Simulation summary

Formula	System	Functional	Remark	sum of the net atomic Bader charges over the adsorbate [e]	Vacuum level shift upon adsorption [eV]
AlMe2Cl adsorbed on bare amorphous InGaZnO4	molecular adsorption, coverage 0.86 nm⁻²	r2SCAN+rVV10	one small patch, and a learned potential made the glass; at best metastable, as a reacted form is lower in r2SCAN+rVV10	0.15	-0.15